Simulation summary

- SrAg6Ge2 (P4/mmm): r²SCAN C_abs/V of a small sphere in water (400–700 nm) 20 μm²/μm³, C_abs/V of a small sphere in water (700–1350 nm) 6.9 μm²/μm³
- Nb2Si (I4/mcm): r²SCAN C_abs/V of a small sphere in water (400–700 nm) 11 μm²/μm³, C_abs/V of a small sphere in water (700–1350 nm) 4.7 μm²/μm³
- Co5MoTi4 (P4/mmm): r²SCAN C_abs/V of a small sphere in water (400–700 nm) 7.8 μm²/μm³, C_abs/V of a small sphere in water (700–1350 nm) 5.1 μm²/μm³
- Al3Hf2Ir2NiTi (Amm2): r²SCAN C_abs/V of a small sphere in water (400–700 nm) 12 μm²/μm³, C_abs/V of a small sphere in water (700–1350 nm) 3.0 μm²/μm³
- Bi2Nb (C2/m): r2SCAN+rVV10 C_abs/V of a small sphere in water (400–700 nm) 7.8 μm²/μm³, C_abs/V of a small sphere in water (700–1350 nm) 2.6 μm²/μm³
- SrSn2P2 (P-3m1): r2SCAN+rVV10 C_abs/V of a small sphere in water (400–700 nm) 4.7 μm²/μm³, C_abs/V of a small sphere in water (700–1350 nm) 0.90 μm²/μm³
- Pd3PtSe8 (R-3m): r2SCAN+rVV10 C_abs/V of a small sphere in water (400–700 nm) 14 μm²/μm³, C_abs/V of a small sphere in water (700–1350 nm) 3.6 μm²/μm³
- Al4PdSr (Cmcm): r²SCAN C_abs/V of a small sphere in water (400–700 nm) 15 μm²/μm³, C_abs/V of a small sphere in water (700–1350 nm) 4.3 μm²/μm³
- Ag2MgZn2 (C2/m): r²SCAN C_abs/V of a small sphere in water (400–700 nm) 11 μm²/μm³, C_abs/V of a small sphere in water (700–1350 nm) 3.0 μm²/μm³
- Zr4AgN2 (Cmcm): r²SCAN C_abs/V of a small sphere in water (400–700 nm) 17 μm²/μm³, C_abs/V of a small sphere in water (700–1350 nm) 5.4 μm²/μm³
- TiNiGa (P-62m): r²SCAN C_abs/V of a small sphere in water (400–700 nm) 11 μm²/μm³, C_abs/V of a small sphere in water (700–1350 nm) 3.1 μm²/μm³
- Pt4RhZn5 (P4/mmm): r²SCAN C_abs/V of a small sphere in water (400–700 nm) 21 μm²/μm³, C_abs/V of a small sphere in water (700–1350 nm) 5.1 μm²/μm³